First-principles data

HfO2 (Pca21), F on O's site next to La on Hf's site, in its lowest form at each charge | r2SCAN meta-GGA (remark: not checked against measurements) | relaxation volume in charge state -2 with the Fermi level at the valence band maximum 16.7 Å³ | relaxation volume of the defect with charge -2, electron chemical potential at the CBM 13.1 Å³ | strain derivative of the defect formation energy, dE_f/dε, for biaxial tension in the (001) plane, q = -2, EF at the VBM -204 meV/% | dE_f/dε (uniaxial stress ∥ [100], tensile ε > 0, q = -2, EF = E_VBM) -48 meV/%
cubic GaP, Ru substituting for Ga (Ru_Ga), most stable geometry for each charge state | HSE06 hybrid DFT (remark: the spin is unsure; not checked against measurements) | relaxation volume in charge state -1 with the Fermi level at the valence band maximum -3.6 Å³ | relaxation volume of the defect with charge -1, electron chemical potential at the CBM -0.4 Å³ | strain derivative of the defect formation energy, dE_f/dε, for biaxial tension in the (001) plane, q = -1, EF at the VBM 23 meV/% | rate of change of the formation energy with uniaxial-stress tensile strain along [110], q = -1, Fermi energy at the valence band edge, lowest value over orientations -11 meV/% | maximum strain derivative of the defect formation energy over orientations, uniaxial tension along [110], charge state -1, Fermi level at the VBM 33 meV/%
zinc-blende GaAs (F-43m), Na on Ga's site, in its lowest form at each charge | DD-r2SCAN (remark: the spin is unsure) | defect relaxation volume for q = 0 13.9 Å³ | lower bound over defect orientations of the formation energy change per unit tensile biaxial strain in the (001) plane, defect charge 0 -102 meV/% | largest (most positive or least negative) strain derivative of the formation energy among defect orientations, (001) biaxial tension, q = 0 -60 meV/% | rate of change of the formation energy with uniaxial-stress tensile strain along [110], q = 0, lowest value over orientations -61 meV/% | maximum ∂E_form/∂ε over orientations, uniaxial tension along [110] with lateral relaxation, charge state 0 -30 meV/%
wurtzite GaN (P6₃mc, hexagonal), Cd substituting for Ga adjacent to the F interstitial (Cd_Ga–Fᵢ), most stable geometry for each charge state | HSE06 hybrid DFT (remark: not checked against measurements) | relaxation volume in charge state -1 with the Fermi level at the valence band maximum 16.5 Å³ | relaxation volume of the defect with charge -1, electron chemical potential at the CBM 10.4 Å³ | strain derivative of the defect formation energy, dE_f/dε, for biaxial tension in the (001) plane, q = -1, EF at the VBM -292 meV/% | rate of change of the formation energy with uniaxial-stress tensile strain along [100], q = -1, Fermi energy at the valence band edge, lowest value over orientations -109 meV/% | maximum strain derivative of the defect formation energy over orientations, uniaxial tension along [100], charge state -1, Fermi level at the VBM -90 meV/%
monoclinic ZrO₂, vanadium substituting for Zr, most stable geometry for each charge state | HSE06 hybrid DFT (remark: not checked against measurements) | relaxation volume in charge state +1 with the Fermi level at the valence band maximum -2.8 Å³ | relaxation volume of the defect with charge +1, electron chemical potential at the CBM -3.4 Å³ | strain derivative of the defect formation energy, dE_f/dε, for biaxial tension in the (001) plane, q = +1, EF at the VBM 210 meV/% | dE_f/dε (uniaxial stress ∥ [100], tensile ε > 0, q = +1, EF = E_VBM) 67 meV/%
ordered Hf₀.₅Zr₀.₅O₂ (Pc, monoclinic), Mg substituting for Hf adjacent to Ta substituting for Hf (Mg_Hf–Ta_Hf), ordered alloy, ground-state structure in each charge state | r2SCAN meta-GGA (remark: not checked against measurements) | relaxation volume in charge state -1 with the Fermi level at the valence band maximum -1.7 Å³ | relaxation volume of the defect with charge -1, electron chemical potential at the CBM -3.8 Å³ | strain derivative of the defect formation energy, dE_f/dε, for biaxial tension in the (001) plane, q = -1, EF at the VBM 50 meV/% | dE_f/dε (uniaxial stress ∥ [100], tensile ε > 0, q = -1, EF = E_VBM) 27 meV/%
α-quartz SiO₂, C substituting for O adjacent to C substituting for Si (C_O–C_Si), most stable geometry for each charge state | r2SCAN meta-GGA (remark: depends on the cell's size; not checked against measurements) | defect relaxation volume for q = 0 -4.1 Å³ | biaxial strain coefficient of the formation energy, (001) plane, tensile strain positive, charge state q = 0 102 meV/% | rate of change of the formation energy with uniaxial-stress tensile strain along [100], q = 0, lowest value over orientations 10 meV/% | maximum ∂E_form/∂ε over orientations, uniaxial tension along [100] with lateral relaxation, charge state 0 91 meV/%
4H-SiC, Ti substituting for Si adjacent to interstitial C (Ti_Si–Cᵢ), most stable geometry for each charge state | DD-r2SCAN (remark: not checked against measurements) | defect relaxation volume for q = 0 15.4 Å³ | biaxial strain coefficient of the formation energy, (001) plane, tensile strain positive, charge state q = 0 -558 meV/% | rate of change of the formation energy with uniaxial-stress tensile strain along [100], q = 0, lowest value over orientations -272 meV/% | maximum ∂E_form/∂ε over orientations, uniaxial tension along [100] with lateral relaxation, charge state 0 -124 meV/%